| Compound | Space group | Case | Method | Result |
|---|---|---|---|---|
| Ni7Mg | Fm-3m | - | PBEsol+DMFT | largest lasting moment of a d shell in the paramagnet 0.263 μB; largest instantaneous moment of a d shell 1.029 μB; mass enhancement of the quasiparticles 2.141 |
| tetragonal CrIr2 | I4/mmm, #139 | lattice fixed to that of CrPt2 | PBEsol+DMFT | largest lasting moment of a d shell in the paramagnet 0.563 μB; largest instantaneous moment of a d shell 2.141 μB; mass enhancement of the quasiparticles 1.298 |
| monoclinic Ag2Sb2MnSe6 | C2/m, #12 | - | PBEsol+DMFT | largest lasting moment of a d shell in the paramagnet 4.353 μB; largest instantaneous moment of a d shell 4.416 μB |
| tetragonal BaMgMnO4 | I4mm, #107 | - | PBEsol+DMFT | largest lasting moment of a d shell in the paramagnet 2.924 μB; largest instantaneous moment of a d shell 3.132 μB |
| cubic FeIr3 | Pm-3m, #221 | -1.6% [001] uniaxial strain | PBEsol+DMFT | largest lasting moment of a d shell in the paramagnet 0.801 μB; largest instantaneous moment of a d shell 2.033 μB; mass enhancement of the quasiparticles 1.401 |
| rhombohedral Sr2MnBr6 | R-3, #148 | - | PBEsol+DMFT | largest lasting moment of a d shell in the paramagnet 4.873 μB; largest instantaneous moment of a d shell 4.885 μB |
| tetragonal MnNiSi4 | P4/mmm, #123 | - | PBEsol+DMFT | largest lasting moment of a d shell in the paramagnet 0.344 μB; largest instantaneous moment of a d shell 1.762 μB; mass enhancement of the quasiparticles 1.285 |
| monoclinic CuBa2Fe2N3 | C2/c, #15 | - | PBEsol+DMFT | largest lasting moment of a d shell in the paramagnet 3.183 μB; largest instantaneous moment of a d shell 3.339 μB |
| rhombohedral CrGaB2O6 | R-3, #148 | ε = +2.25% along [0001], all other strain components zero | PBEsol+DMFT | largest lasting moment of a d shell in the paramagnet 2.971 μB; largest instantaneous moment of a d shell 3.098 μB |
| tetragonal VFe5Al4 | P4/mmm, #123 | - | PBEsol+DMFT | largest lasting moment of a d shell in the paramagnet 0.585 μB; largest instantaneous moment of a d shell 1.790 μB; mass enhancement of the quasiparticles 1.661 |
| cubic Ru3Si | Fm-3m, #225 | - | PBEsol+DMFT | largest lasting moment of a d shell in the paramagnet 0.722 μB; largest instantaneous moment of a d shell 1.680 μB; mass enhancement of the quasiparticles 1.554 |
| tetragonal Rb2MnF5 | P4/mmm, #123 | - | PBEsol+DMFT | largest lasting moment of a d shell in the paramagnet 3.915 μB; largest instantaneous moment of a d shell 3.966 μB |
| orthorhombic Co3Pd | Pmmn, #59 | - | PBEsol+DMFT | largest lasting moment of a d shell in the paramagnet 1.153 μB; largest instantaneous moment of a d shell 1.733 μB; mass enhancement of the quasiparticles 2.972 |
| tetragonal Ba2TiRuO6 | I4/mmm, #139 | - | PBEsol+DMFT | largest lasting moment of a d shell in the paramagnet 1.576 μB; largest instantaneous moment of a d shell 2.002 μB |
| Mn2NiAu3 | Cmmm | - | PBEsol+DMFT | largest lasting moment of a d shell in the paramagnet 3.799 μB; largest instantaneous moment of a d shell 3.895 μB |
| orthorhombic Mn2SnPb3 | Fmm2, #42 | ε_biax = +2.4% in the (001) plane, all other strains zero | PBEsol+DMFT | largest lasting moment of a d shell in the paramagnet 3.347 μB; largest instantaneous moment of a d shell 3.527 μB |